HISS run on oxygen vacancy with incorporated nitrogen near the interface between amorphous Al₂O₃ and the amorphous InGa₃Zn₂O₈ beneath it, 1.1 Å into the amorphous InGa3Zn2O8 from interface 1 (remark: one site in one model; includes a wider rearrangement of the stack; an unsure charge correction; its depth differs with its charge; the same calculation in HSE06 missed its lab check) finished: transition level above valence band of amorphous InGa3Zn2O8 (+4/+2) = 2.28 eV
HSE06 run on H interstitial near the amorphous HfO₂/amorphous InGa₃Zn₂O₈ interface, 0.9 Å into the amorphous InGa3Zn2O8 from interface 1, bonded to 1 O at charge +1, bonded to 1 O at charge -1 (remark: one site in one model; a metastable level; the glass itself may hold the carrier; includes a wider rearrangement of the stack; the H stays a proton, with its electrons on the stack's own atoms; this method missed its lab check) finished: transition level above valence band of amorphous InGa3Zn2O8 (0/-1) = 2.80 eV, transition level below conduction band of amorphous InGa3Zn2O8 (0/-1) = 0.06 eV, transition level above valence band of amorphous HfO2 (0/-1) = 2.26 eV, transition level below conduction band of amorphous HfO2 (0/-1) = 3.29 eV